DFT results

copper dialuminide [#140], random vacancies on the Cu sublattice, defect-to-lattice-site ratio 2.9:100, corresponding to 9% of the copper positions
functional: DFT-PBEsol
density: 4.34 g/cm³
volume change from the perfect crystal with as many sites (uncertain by 0.5 points or more): -1.3 %

monoclinic (P21/c) HfO2 with Tm on 12.5% of the cation sites and compensating vacancies on 3.12% of the O sites, stress-free, one quasi-random Hf28Tm4O62 cell
functional: r2SCAN+rVV10
density: 9.927 g/cm³
effective polar phonon frequency: 336 cm-1

ZrO2, tetragonal, S.G. P42/nmc, 3.12% of cation sites occupied by Ce, zero pressure, one Zr31CeO64 SQS
functional: r2SCAN+rVV10
density: 6.133 g/cm³
effective polar phonon frequency: 211 cm-1

wurtzite GaN with 16.7% Sc on the cation sublattice, (0001) film, -3% biaxial strain, one Ga40Sc8N48 SQS
functional: r2SCAN+rVV10
density: 5.839 g/cm³
effective polar phonon frequency (perpendicular to c): 580 cm-1
effective polar phonon frequency (along c): 547 cm-1